Calculated properties

BEEF-vdW on rescaled rev-vdW-DF2 geometries gives Ti in place of one Ru atom 2.1 Å below the Al/Ru-terminated RuAl(110) surface (remark: the same calculation in rev-vdW-DF2 missed its lab check on pure metals) a substitution energy of Ti for Ru relative to bulk Ti and bulk Ru of -0.88 eV and an energy change on moving the impurity to this site from an equivalent site 4.2 Å below the surface of -0.87 eV.
rev-vdW-DF2 gives a single O dopant replacing a host atom 2.2 Å under the Nb(110) surface (O moves off-site on relaxation) (remark: this method missed its lab check on pure metals; metastable, as a structure with a displaced host atom lies lower) an O-for-Nb substitutional energy with μ(O) = E(H2O, gas) − E(H2, gas) and μ(Nb) = E(solid Nb) per atom of 0.54 eV and an energy change on moving the impurity to this site from an equivalent site 4.6 Å below the surface of 0.29 eV.
r²SCAN gives amorphous W4N with one W atom replaced by Rh (mean of the per-site values) (remark: not checked against measurements; a learned potential made the glass) an E_sub with μ_Rh and μ_W set to the bulk elements of -0.28 eV.
BEEF-vdW on rescaled rev-vdW-DF2 geometries gives substitutional Ni at a lattice site 4.5 Å below the stepped Rh(211) surface (remark: the same calculation in rev-vdW-DF2 missed its lab check on pure metals) a substitutional incorporation energy of Ni from its ferromagnetic elemental solid, with the displaced Rh placed in solid Rh of 0.21 eV.